Computed values

## fluorinated monoclinic HfO2(-111), with 18.3 F per nm², surface Hf atom (bonded to 4 F and 4 O; 2.3 Å below the adsorbate-free surface's top heavy atom) beside intact adsorbed HF, coverage 0.76 per nm²
HSE06 ΔSCF on r2SCAN+rVV10 geometries results
remark: its lab check passed, but had no case like this; the surface is metastable, as it has a lower form; a bond of the surface opens; less sure for a transition metal in a compound
Hf 4f7/2 binding energy shift relative to the substrate peak: 1.28 eV